Computed values

[r2SCAN+rVV10] free-standing β-Ga2O3 (100) slab (C2/m phase) with 6 cation layers, indexed on a 12.2 × 3.0 × 5.8 Å cell, 2×1 cell, bare, doped with 1 In for Ga per 35 Å² cell, dopants in the outermost cation layer (remark: this method missed its lab check): segregation energy from the film's middle (negative if favorable) = -0.415 eV per In